First-principles data

fluorine-functionalized amorphous Al$_2$O$_3$ at a coverage of 7.2 F/nm², reaction F* + HfCl4 → Cl* + HfFCl3, 1.11 nm² surface unit cell
functional: r2SCAN+rVV10
remark: one patch of a glass that a learned potential made; other bonds change too; the saddle may be that of another motion; the slab has a lower form
Hf–F separation at the saddle point for the bond that forms: 1.93 Å
Cl–Al separation at the saddle point for the bond that forms: 2.15 Å
Hf–Cl separation at the saddle point for the bond that breaks: 2.86 Å
F–Al separation at the saddle point for the bond that breaks: 2.90 Å
lower bound on the imaginary frequency along the reaction coordinate at the transition state: 14 cm⁻¹

clean Si(100)-p(2×2) with buckled dimers vs. amorphous Al$_2$O$_3$ with 7.2 OH/nm², initial uptake of AsH3 with no inhibitor, precursor gas at 10 Pa
functional: transition-state theory on optB88-vdW//r2SCAN+rVV10 (no better than guessing on published processes)
remark: r2SCAN+rVV10 missed its lab check on sticking probabilities; first steps on ideal surfaces, not a film's selectivity; one patch of a glass that a learned potential made; the limits are for a further step that takes 1 s or no time; the slab has a lower form; this approach missed its lab check on selectivity; uptake on Al2O3 may be too low
lower-limit uptake-rate ratio of bare silicon to Al$_2$O$_3$ at 400 °C (log10 scale): 8.6
lower-limit uptake-rate ratio of bare silicon to Al$_2$O$_3$ at 500 °C (log10 scale): 5.8
lower-limit uptake-rate ratio of bare silicon to Al$_2$O$_3$ at 600 °C (log10 scale): 3.6
upper limit of log10 selectivity (ratio of uptake rates) for bare Si over Al$_2$O$_3$ at 400 °C: 15.6
upper limit of log10 selectivity (ratio of uptake rates) for bare Si over Al$_2$O$_3$ at 500 °C: 16.3
upper limit of log10 selectivity (ratio of uptake rates) for bare Si over Al$_2$O$_3$ at 600 °C: 16.0

diamond cubic Si [Fd-3m], Al on Si's site next to Au on Si's site, net spin 2 μB at charge 0 and 1 μB at charge -1
functional: HSE06
remark: the spin is unsure; such barriers missed their lab check, and real ones can be far lower
nonradiative electron capture barrier in the Marcus approximation, charge state 0 before capture: 0.32 eV
Marcus activation energy for hole capture by the defect in charge state -1: 0.34 eV

single Cu adatom at an A step (with a square microfacet) of Pt(111)
functional: transition-state theory on RPBE with PBEsol's prefactor
remark: the same calculation in r2SCAN+rVV10 missed its lab check on barriers
intralayer hop rate per path on the terrace, 25 °C: 4e+09 s⁻¹
intralayer hop rate per path on the terrace, 100 °C: 1.5e+10 s⁻¹
intralayer hop rate per path on the terrace, 250 °C: 6.3e+10 s⁻¹

diamond-cubic Ge [Fd$\bar{3}$m], Tc$_{\mathrm{Ge}}$, at the experimental lattice parameters, charge state -1
functional: r2SCAN
remark: such values missed their lab check; one k-point can split like atoms by about 0.3 eV
initial-state contribution to the Ge 2p XPS binding-energy shift from the pristine crystal, averaged over 4 atoms 2.4 Å from the defect centre: -0.87 eV
initial-state contribution to the Ge 2p XPS binding-energy shift from the pristine crystal, averaged over 12 atoms 4.0 Å from the defect centre: -0.29 eV

low-density non-crystalline InGaZnO$_4$ (mass density 5.53 g/cm³), nearest metal to an H on metal at an O vacancy holding one H (charge +1)
functional: LAK ΔSCF on r2SCAN geometries
remark: not checked against measurements; a learned potential made the glass; without the cell's charged background, about 0.2 eV higher per unit of positive charge; some sites include a lasting rearrangement of the glass
average Ga 2p chemical shift at 14 gallium sites from the mean gallium binding energy in the defect-free film: 0.21 eV
Ga 2p XPS binding-energy shift from the element's average in the defect-free film (lowest of 14 sites occupied by Ga): -0.39 eV
shift in Ga 2p core-electron binding energy (ΔCEBE) from the Ga average of the film without defects, maximum of 14 gallium sites: 0.87 eV
mean core-level binding-energy shift ΔE$_B$ of Ga 2p (11 sites bonded to 3 O and 1 H, zero at the Ga average of the defect-free film): 0.22 eV
mean core-level binding-energy shift ΔE$_B$ of Ga 2p (3 sites bonded to 4 O and 1 H, zero at the Ga average of the defect-free film): 0.19 eV
average Zn 2p chemical shift at 4 zinc sites from the mean zinc binding energy in the defect-free film: 0.64 eV

hydroxylated m-HfO$_2$($\bar{1}$11) with terminal and bridging OH coverages of 2.3 and 2.3 nm⁻², C atom (in C6H18N3Zr; bonded to 3 H and N; one of 6 alike) of the adsorbed product of the step O-H* + Zr(NMe2)4 → O-Zr(NMe2)3* + HNMe2, areal coverage of 0.76 per square nanometer
functional: PBEsol ΔSCF on r2SCAN+rVV10 geometries
remark: its lab check passed, but had no case like this; the product may have lower forms
BE(C 1s) relative to E$_{vac}$ of the surface prior to adsorption (single-line experimental calibration): 290.68 eV

methylated a-SiO$_2$ representing SiOCH, with surface densities of 2.8 nm⁻² for Si-CH$_3$ and 1.4 nm⁻² for OH, reaction Ru(cymene)(chd) → Ru(cymene)* + chd (Ru(cymene)(chd) = (1,3-cyclohexadiene)(p-cymene)ruthenium), 1.45 nm² supercell, gas pressure 10 Pa
functional: transition-state theory on rev-vdW-DF2//r2SCAN+rVV10
remark: this method missed its lab check on sticking probabilities; a higher saddle may lie on the way; a lower path may exist; an upper limit; one patch of a glass that a learned potential made; the slab may have a lower form; with estimated vibrations
log10 of the net rate per site in s⁻¹ at 150 °C, ignoring competing reactions: -37.6
log10 of the net rate per site in s⁻¹ at 250 °C, ignoring competing reactions: -31.0
log10 of the net rate per site in s⁻¹ at 350 °C, ignoring competing reactions: -26.5
log10 of the net rate per site in s⁻¹ at 450 °C, ignoring competing reactions: -23.3